First-principles data

At the PET-OMAD-S (machine-learned potential) level, Ta8AlGaGe2 (P422) (+1.2% biaxial strain in the (001) plane) shows a minimum optical phonon frequency ω_min at the Γ point (imaginary modes negative) of 87.54 cm-1. At the LDA level, MgZnSe2 (I-42d) shows a volume per atom of 23 A^3/atom. At the SevenNet-0 (machine-learned potential) level, ScInN2 (P4/nmm) (-0.75% (001) biaxial strain) shows a volume per atom of 12 A^3/atom. According to r2SCAN+rVV10, Rh5Cd (P4/mmm) has a volume per atom of 14 A^3/atom. According to r²SCAN, Y2Pd2PBiO2 (P4mm) has a minimum optical phonon frequency ω_min at the Γ point (imaginary modes negative) of 47.50 cm-1. According to LDA, PbSiGe2 (C2/m) (+3% uniaxial deformation along [010]) has a volume per atom of 25 A^3/atom. According to HSE06, Hf3Si5 (P-62m) (remark: without LO-TO splitting) has a maximum zone-center phonon frequency (no LO-TO splitting) of 433 cm-1. According to r²SCAN, Sr2Ca2SbBiO (I4mm) (-2% uniaxial strain along [001]) (remark: doubtful) has an average high-frequency dielectric constant of 7.805 and an isotropically averaged refractive index n(λ → ∞) of 2.794. At the PBEsol level, BeAg2SiS4 (I-4) shows a bulk modulus B_0 of 80 GPa. At the optB88-vdW level, CaReF6 (R-3) shows a net spin moment of 0.4 μ_B/atom. According to PBEsol, TiNb2Mo5 (I4/mmm) has a minimum optical phonon frequency ω_min at the Γ point (imaginary modes negative) of 170.2 cm-1, a phonon resistivity ρ_ph perpendicular to c at T = 300 K of 5.824 μΩ cm, an e-ph resistivity at 300 K (I ∥ c) of 5.876 μΩ cm, a λ_e-ph of 0.332 and a mean free path of electrons at 300 K of 11.91 nm. At the HSE06+D3(BJ) level, 1T-ZrTe2 shows a volume per atom of 28 A^3/atom. According to HSE06, SnPb3Se3Te (R3m) has a minimum optical phonon frequency ω_min at the Γ point (imaginary modes negative) of 34.95 cm-1. According to r2SCAN+D3(BJ), CaCO3 (C2/m) has a formation energy of -2.4 eV atom⁻¹. In the lab, CaCO3 (phase not stated) shows a formation enthalpy of -2.5022 eV/atom (298 K, polymorph not named, listed separately from calcite). At the r²SCAN level, Cd3HgSTe3 (P3m1) (remark: without LO-TO splitting) shows a maximum zone-center phonon frequency (no LO-TO splitting) of 264 cm-1. At the r²SCAN level, MgScSi2 (P4/mmm) (lattice fixed to that of MgScGe2) shows an average nearest-neighbor distance ⟨d_NN⟩ of 2.917 Å and an average distance from the Si site to its 12 nearest neighbors of 2.973 Å.